DFT results

Q: What does r2SCAN+rVV10//rev-vdW-DF2 give for the reaction Ir(MeCp)(cod)* → Ir(MeCp)* + cod* on Ir(211) precovered with 1.1 (MeCp) per nm² (1.82 nm² cell, cod: 1,5-cyclooctadiene) (remark: the same calculation in rev-vdW-DF2 missed its lab check on clean surfaces' barriers; DFT didn't follow the whole path)?
A: The energy of the transition state relative to the gas-phase reactant is -3.60 eV.

Task: estimate the RPBE//rev-vdW-DF2 result for the dissociation of adsorbed HCOOH into adsorbed COOH and H on Ru(0001) with 1.9 preadsorbed Cp ligands per nm² (supercell area of 1.59 nm²) (remark: any barrier to entering the layer is left out).
Answer: energy of the transition state relative to the gas-phase reactant 0.62 eV

Task: estimate the rev-vdW-DF2 result for the elementary step HCHO* → CH₂* + O* on C₆H₆-covered Mo(110) with 1.7 preadsorbed C₆H₆ per nm² (supercell area of 1.75 nm²) (remark: this method missed its lab check on clean surfaces' barriers; any barrier to entering the layer is left out).
Answer: energy of the transition state relative to the gas-phase reactant -1.96 eV